{"formula": "breakdown of Mo(CH2CHCH2)(CH2CHCH) already adsorbed on molybdenum (110) into Mo(CH2CHCH2)* and CH2CHCH*", "xc": "harmonic transition-state theory on rev-vdW-DF2", "remark": "this method missed its lab check on barriers; the barrier may be too low, as DFT didn't follow the whole path", "log10 of the forward rate constant in s⁻¹ (200 °C)": 3.7, "log10 of the forward rate constant in s⁻¹ (300 °C)": 5.3, "log10 of the forward rate constant in s⁻¹ (400 °C)": 6.4, "log10 of the backward rate constant in s⁻¹ (300 °C, per site at unit coverages)": 5.1}
{"formula": "the reaction CHNH* → HCN* + H* on Al/Ir-terminated IrAl(110)", "xc": "harmonic transition-state theory on optB88-vdW//rev-vdW-DF2", "remark": "the same calculation in rev-vdW-DF2 missed its lab check on barriers", "log10 of the forward rate constant in s⁻¹ (200 °C)": -0.7, "log10 of the forward rate constant in s⁻¹ (300 °C)": 1.8, "log10 of the forward rate constant in s⁻¹ (400 °C)": 3.6, "log10 of the backward rate constant in s⁻¹ (300 °C, per site at unit coverages)": 2.4}
{"formula": "the reaction H2* + Br* → HBr* + H* on Si-terminated TiSi(210) (axes b < c < a)", "xc": "harmonic transition-state theory on rev-vdW-DF2", "remark": "this method missed its lab check on barriers", "log10 of the forward rate constant in s⁻¹ (200 °C, per site at unit coverages)": -2.0, "log10 of the forward rate constant in s⁻¹ (300 °C, per site at unit coverages)": 0.7, "log10 of the forward rate constant in s⁻¹ (400 °C, per site at unit coverages)": 2.6, "log10 of the backward rate constant in s⁻¹ (300 °C, per site at unit coverages)": 10.5}
{"formula": "SiClF_ads → SiF_ads + Cl_ads on silicon-terminated TaSi2(10-12)", "xc": "harmonic transition-state theory on RPBE//rev-vdW-DF2", "remark": "the saddle is mainly another motion than the bond's breaking", "log10 of the forward rate constant in s⁻¹ (200 °C)": 8.5, "log10 of the forward rate constant in s⁻¹ (300 °C)": 9.1, "log10 of the forward rate constant in s⁻¹ (400 °C)": 9.5, "log10 of the backward rate constant in s⁻¹ (300 °C, per site at unit coverages)": 6.4}
{"formula": "the reaction CoI2* → CoI* + I* on Si-terminated CoSi2(111)", "xc": "harmonic transition-state theory on optB88-vdW//rev-vdW-DF2", "remark": "the same calculation in rev-vdW-DF2 missed its lab check on barriers", "log10 of the forward rate constant in s⁻¹ (200 °C)": 9.0, "log10 of the forward rate constant in s⁻¹ (300 °C)": 9.6, "log10 of the forward rate constant in s⁻¹ (400 °C)": 10.0, "log10 of the backward rate constant in s⁻¹ (300 °C, per site at unit coverages)": 9.0}
{"formula": "surface reaction SiI2N(C(CH3)(NCH3))(CH3)(ads) → SiIN(C(CH3)(NCH3))(CH3)(ads) + I(ads) on RhSi(011) (MnP structure, Si termination, b < a < c)", "xc": "harmonic transition-state theory on r2SCAN+rVV10//rev-vdW-DF2", "remark": "the same calculation in rev-vdW-DF2 missed its lab check on barriers; the saddle has no imaginary mode on a rigid slab", "log10 of the forward rate constant in s⁻¹ (200 °C)": 12.3, "log10 of the forward rate constant in s⁻¹ (300 °C)": 12.3, "log10 of the forward rate constant in s⁻¹ (400 °C)": 12.3, "log10 of the backward rate constant in s⁻¹ (300 °C, per site at unit coverages)": 6.2}
{"formula": "reaction Ru(chd)* + O* → Ru(cyclo[CH2CHCHCHCHCH])* + OH* on Ru(10-15)", "case": "chd: 1,3-cyclohexadiene", "xc": "harmonic transition-state theory on RPBE//rev-vdW-DF2", "remark": "the barrier may be far too high, as the path may not begin at the reactant's lowest pose", "log10 of the forward rate constant in s⁻¹ (200 °C, per site at unit coverages)": -2.7, "log10 of the forward rate constant in s⁻¹ (300 °C, per site at unit coverages)": 0.0, "log10 of the forward rate constant in s⁻¹ (400 °C, per site at unit coverages)": 2.0, "log10 of the backward rate constant in s⁻¹ (300 °C, per site at unit coverages)": -0.9}
{"formula": "reaction chain-C6* → CCCCC* + C* on Al/Ni-terminated NiAl(110)", "case": "chain-C6: a chain of bare carbon atoms", "xc": "harmonic transition-state theory on rev-vdW-DF2", "remark": "this method missed its lab check on barriers", "log10 of the forward rate constant in s⁻¹ (200 °C)": -3.3, "log10 of the forward rate constant in s⁻¹ (300 °C)": -0.6, "log10 of the forward rate constant in s⁻¹ (400 °C)": 1.2, "log10 of the backward rate constant in s⁻¹ (300 °C, per site at unit coverages)": 0.2}
{"formula": "reaction AlH2(Cp)* → AlH2* + (Cp)* on Al-terminated RuAl(100)", "xc": "harmonic transition-state theory on rev-vdW-DF2", "remark": "this method missed its lab check on barriers", "log10 of the forward rate constant in s⁻¹ (200 °C)": 5.7, "log10 of the forward rate constant in s⁻¹ (300 °C)": 6.9, "log10 of the forward rate constant in s⁻¹ (400 °C)": 7.8, "log10 of the backward rate constant in s⁻¹ (300 °C, per site at unit coverages)": 7.4, "log10 of the reaction probability per collision from the gas (300 °C)": 0.0}
{"formula": "conversion of AlH(N(CH3)3) adsorbed on Pt(111) into surface-bound Al(N(CH3)3) and one hydrogen adatom", "xc": "harmonic transition-state theory on r2SCAN+rVV10//rev-vdW-DF2", "remark": "the same calculation in rev-vdW-DF2 missed its lab check on barriers; a pose with a barely broken bond is lower; the saddle is mainly another motion than the bond's breaking", "log10 of the forward rate constant in s⁻¹ (200 °C)": 12.6, "log10 of the forward rate constant in s⁻¹ (300 °C)": 12.6, "log10 of the forward rate constant in s⁻¹ (400 °C)": 12.6}
{"formula": "the reaction CH3CH2CH2* → CH3CHCH2* + H* on Si-terminated Mo3Si(110)", "xc": "harmonic transition-state theory on optB88-vdW//rev-vdW-DF2", "remark": "the same calculation in rev-vdW-DF2 missed its lab check on barriers", "log10 of the forward rate constant in s⁻¹ (200 °C)": 1.6, "log10 of the forward rate constant in s⁻¹ (300 °C)": 3.6, "log10 of the forward rate constant in s⁻¹ (400 °C)": 5.0, "log10 of the backward rate constant in s⁻¹ (300 °C, per site at unit coverages)": 10.5}
{"formula": "reaction cyclo[CH(SiCl)CHCHCHCH]* → cyclo[CH(Si)CHCHCHCH]* + Cl* on Ni/Si-terminated NiSi(010) (axes b < a < c)", "xc": "harmonic transition-state theory on RPBE//rev-vdW-DF2", "log10 of the forward rate constant in s⁻¹ (200 °C)": 7.0, "log10 of the forward rate constant in s⁻¹ (300 °C)": 8.0, "log10 of the forward rate constant in s⁻¹ (400 °C)": 8.7}
{"formula": "AlH3F(a) → AlH3(a) + F(a) on RhAl(110)-Al/Rh", "xc": "harmonic transition-state theory on optB88-vdW//rev-vdW-DF2", "remark": "the same calculation in rev-vdW-DF2 missed its lab check on barriers", "log10 of the forward rate constant in s⁻¹ (200 °C)": 0.5, "log10 of the forward rate constant in s⁻¹ (300 °C)": 2.8, "log10 of the forward rate constant in s⁻¹ (400 °C)": 4.4, "log10 of the backward rate constant in s⁻¹ (300 °C, per site at unit coverages)": 9.8}
{"formula": "the reaction CCHCHCHCCH2CH2CHO* + O* → CCHCHCHCCH2CH2CO* + OH* on Rh(111)", "xc": "harmonic transition-state theory on RPBE//rev-vdW-DF2", "log10 of the forward rate constant in s⁻¹ (200 °C, per site at unit coverages)": 5.1, "log10 of the forward rate constant in s⁻¹ (300 °C, per site at unit coverages)": 6.6, "log10 of the forward rate constant in s⁻¹ (400 °C, per site at unit coverages)": 7.6, "log10 of the backward rate constant in s⁻¹ (300 °C, per site at unit coverages)": 1.8}
{"formula": "SiF2N(CH3)2* → SiFN(CH3)2* + F* step on the Si-terminated IrSi(011) slab (axes b < a < c)", "xc": "harmonic transition-state theory on optB88-vdW//rev-vdW-DF2", "remark": "the same calculation in rev-vdW-DF2 missed its lab check on barriers", "log10 of the forward rate constant in s⁻¹ (200 °C)": 5.4, "log10 of the forward rate constant in s⁻¹ (300 °C)": 6.7, "log10 of the forward rate constant in s⁻¹ (400 °C)": 7.6, "log10 of the backward rate constant in s⁻¹ (300 °C, per site at unit coverages)": 4.9}
{"formula": "*CH3CHC(O)CHCHCHC + *O → *CH3CHC(O)CCHCHC + *OH on Ir(111)", "xc": "harmonic transition-state theory on optB88-vdW//rev-vdW-DF2", "remark": "the same calculation in rev-vdW-DF2 missed its lab check on barriers", "log10 of the forward rate constant in s⁻¹ (200 °C, per site at unit coverages)": 2.1, "log10 of the forward rate constant in s⁻¹ (300 °C, per site at unit coverages)": 4.1, "log10 of the forward rate constant in s⁻¹ (400 °C, per site at unit coverages)": 5.5, "log10 of the backward rate constant in s⁻¹ (300 °C, per site at unit coverages)": 7.3}
{"formula": "the reaction CH3N* → CH3* + N* on Al-terminated Al3Ta(110)", "xc": "harmonic transition-state theory on r2SCAN+rVV10//rev-vdW-DF2", "remark": "the same calculation in rev-vdW-DF2 missed its lab check on barriers", "log10 of the forward rate constant in s⁻¹ (200 °C)": -9.0, "log10 of the forward rate constant in s⁻¹ (300 °C)": -5.0, "log10 of the forward rate constant in s⁻¹ (400 °C)": -2.1, "log10 of the backward rate constant in s⁻¹ (300 °C, per site at unit coverages)": -3.4}
{"formula": "the reaction CHNH* → HCN* + H* on Si-terminated Mo5Si3(110)", "xc": "harmonic transition-state theory on r2SCAN+rVV10//rev-vdW-DF2", "remark": "the same calculation in rev-vdW-DF2 missed its lab check on barriers", "log10 of the forward rate constant in s⁻¹ (200 °C)": 0.1, "log10 of the forward rate constant in s⁻¹ (300 °C)": 2.5, "log10 of the forward rate constant in s⁻¹ (400 °C)": 4.1, "log10 of the backward rate constant in s⁻¹ (300 °C, per site at unit coverages)": 1.9}
{"formula": "the reaction SiBrI2* → SiI2* + Br* on Si-terminated tetragonal MoSi2(112)", "xc": "harmonic transition-state theory on r2SCAN+rVV10//rev-vdW-DF2", "remark": "the same calculation in rev-vdW-DF2 missed its lab check on barriers; the surface itself rearranges", "log10 of the forward rate constant in s⁻¹ (200 °C)": 6.7, "log10 of the forward rate constant in s⁻¹ (300 °C)": 7.7, "log10 of the forward rate constant in s⁻¹ (400 °C)": 8.4}
{"formula": "the reaction TaNBr3* → TaNBr2* + Br* on N-terminated ε-TaN(10-11)", "xc": "harmonic transition-state theory on RPBE//rev-vdW-DF2", "remark": "no saddle was found on the path", "log10 of the forward rate constant in s⁻¹ (200 °C)": 13.0, "log10 of the forward rate constant in s⁻¹ (300 °C)": 13.1, "log10 of the forward rate constant in s⁻¹ (400 °C)": 13.1, "log10 of the backward rate constant in s⁻¹ (300 °C, per site at unit coverages)": 7.3}
{"formula": "the reaction CH2C(O)CHCC* → CCCHCO* + CH2* on Co(0001)", "xc": "harmonic transition-state theory on r2SCAN+rVV10//rev-vdW-DF2", "remark": "the same calculation in rev-vdW-DF2 missed its lab check on barriers", "log10 of the forward rate constant in s⁻¹ (200 °C)": 7.1, "log10 of the forward rate constant in s⁻¹ (300 °C)": 8.2, "log10 of the forward rate constant in s⁻¹ (400 °C)": 9.0}
{"formula": "*CH3N(CH2)CH2CH(CH3)O + *O → *CH3N(CH)CH2CH(CH3)O + *OH on Ni(111)", "xc": "harmonic transition-state theory on RPBE//rev-vdW-DF2", "log10 of the forward rate constant in s⁻¹ (200 °C, per site at unit coverages)": 1.0, "log10 of the forward rate constant in s⁻¹ (300 °C, per site at unit coverages)": 3.1, "log10 of the forward rate constant in s⁻¹ (400 °C, per site at unit coverages)": 4.7, "log10 of the backward rate constant in s⁻¹ (300 °C, per site at unit coverages)": 1.7}
{"formula": "the reaction SiCl2F* → SiCl2* + F* on Si-terminated C49-TiSi2(021) (axes a < c < b)", "xc": "harmonic transition-state theory on RPBE//rev-vdW-DF2", "log10 of the forward rate constant in s⁻¹ (200 °C)": 4.0, "log10 of the forward rate constant in s⁻¹ (300 °C)": 5.6, "log10 of the forward rate constant in s⁻¹ (400 °C)": 6.7, "log10 of the backward rate constant in s⁻¹ (300 °C, per site at unit coverages)": 6.1}
{"formula": "reaction Cu(CH3NC(CH3)NCH2)* → Cu* + CH3NC(CH3)NCH2* on Al-terminated θ-CuAl2(001)", "xc": "harmonic transition-state theory on RPBE//rev-vdW-DF2", "remark": "no saddle, as the path falls straight to the products", "log10 of the forward rate constant in s⁻¹ (200 °C)": 7.2, "log10 of the forward rate constant in s⁻¹ (300 °C)": 8.0, "log10 of the forward rate constant in s⁻¹ (400 °C)": 8.6}
{"formula": "transfer of one hydrogen atom from adsorbed CHNH to the Mo/N-terminated β-Mo2N(001) surface to leave adsorbed CNH", "xc": "harmonic transition-state theory on optB88-vdW//rev-vdW-DF2", "remark": "the same calculation in rev-vdW-DF2 missed its lab check on barriers", "log10 of the forward rate constant in s⁻¹ (200 °C)": 7.4, "log10 of the forward rate constant in s⁻¹ (300 °C)": 8.4, "log10 of the forward rate constant in s⁻¹ (400 °C)": 9.2}
{"formula": "reaction tmeda* → CH3N(CH3)CH2CHN(CH3)CH3* + H* on Si-terminated NiSi2(111)", "case": "tmeda: tetramethylethylenediamine", "xc": "harmonic transition-state theory on optB88-vdW//rev-vdW-DF2", "remark": "the same calculation in rev-vdW-DF2 missed its lab check on barriers; the barrier may be too low, as DFT didn't follow the whole path", "log10 of the forward rate constant in s⁻¹ (200 °C)": 0.1, "log10 of the forward rate constant in s⁻¹ (300 °C)": 2.7, "log10 of the forward rate constant in s⁻¹ (400 °C)": 4.6, "log10 of the backward rate constant in s⁻¹ (300 °C, per site at unit coverages)": 2.7, "log10 of the reaction probability per collision from the gas (300 °C)": -3.4}
{"formula": "the reaction N2* → 2 N* on Co/Si-terminated CoSi(100) precovered with 15.4 Si per nm²", "case": "1.17 nm² cell", "xc": "harmonic transition-state theory on rev-vdW-DF2", "remark": "this method missed its lab check on clean surfaces' barriers; the surface itself rearranges", "log10 of the forward rate constant in s⁻¹ (200 °C)": 1.3, "log10 of the forward rate constant in s⁻¹ (300 °C)": 2.6, "log10 of the forward rate constant in s⁻¹ (400 °C)": 3.5, "log10 of the backward rate constant in s⁻¹ (300 °C, per site at unit coverages)": -16.1, "log10 of the reaction probability per collision from the gas (300 °C)": -9.5}
{"formula": "dissociation of adsorbed SiCl2I2 into adsorbed SiCl2I and an adsorbed I atom on Ni-terminated δ-Ni2Si(100) (axes b < a < c)", "xc": "harmonic transition-state theory on r2SCAN+rVV10//rev-vdW-DF2", "remark": "the same calculation in rev-vdW-DF2 missed its lab check on barriers; the barrier may be too low, as DFT didn't follow the whole path", "log10 of the forward rate constant in s⁻¹ (200 °C)": 8.7, "log10 of the forward rate constant in s⁻¹ (300 °C)": 9.4, "log10 of the forward rate constant in s⁻¹ (400 °C)": 10.0, "log10 of the reaction probability per collision from the gas (300 °C)": 0.0}
{"formula": "reaction Cu(hfac)(cod)* → Cu(cod)* + hfac* on Cu(111)", "case": "cod: 1,5-cyclooctadiene, hfac: hexafluoroacetylacetonate", "xc": "harmonic transition-state theory on optB88-vdW//rev-vdW-DF2", "remark": "the same calculation in rev-vdW-DF2 missed its lab check on barriers; no saddle was found on the path", "log10 of the forward rate constant in s⁻¹ (200 °C)": 11.8, "log10 of the forward rate constant in s⁻¹ (300 °C)": 12.2, "log10 of the forward rate constant in s⁻¹ (400 °C)": 12.4, "log10 of the reaction probability per collision from the gas (300 °C)": 0.0}
{"formula": "reaction AlH2(acac)* → AlH(acac)* + H* on Al/Sc-terminated Al3Sc(111)", "case": "acac: acetylacetonate", "xc": "harmonic transition-state theory on RPBE//rev-vdW-DF2", "remark": "the reactant is unbound in this method, so this means little", "log10 of the forward rate constant in s⁻¹ (200 °C)": 12.7, "log10 of the forward rate constant in s⁻¹ (300 °C)": 12.8, "log10 of the forward rate constant in s⁻¹ (400 °C)": 12.8}